When the reaction Ru(CH2CHCHCH2)(PhEt)* → Ru(cyclo[C(CHCH3)CHCHCHCHCH])(CH2CHCHCH2)* + H* on Ru(0001) precovered with 1.3 PhEt per nm² (1.59 nm² cell, PhEt: ethylbenzene) is calculated with optB88-vdW//rev-vdW-DF2 (remark: the same calculation in rev-vdW-DF2 missed its lab check on clean surfaces' barriers), the Ea from the adsorbed reactant is 0.48 eV, the saddle-point energy with respect to the gaseous reactant is -2.17 eV and the ΔΔE_TS (covered − clean, each vs. gas phase) is 0.57 eV. We ran optB88-vdW//rev-vdW-DF2 on the dissociation of adsorbed N(CH3)2 into adsorbed CH3NCH2 and H on Mo(110) (remark: the same calculation in rev-vdW-DF2 missed its lab check) and found that its Ea from the adsorbed reactant is 0.78 eV. When transfer of the cyclo-CH2CH2CHCHCH2CHCHCH ligand from the Rh adatom of Rh(cyclo-CH2CH2CHCHCH2CHCHCH)* to the Rh(211) surface is calculated with rev-vdW-DF2 (remark: this method missed its lab check; the barrier may be too low, as DFT didn't follow the whole path; DFT didn't follow the whole path), the Ea from the adsorbed reactant is 0.92 eV.